[r²SCAN+rVV10] BaAuGa (space group No. 198), (100) surface plane: work function = 2.8 eV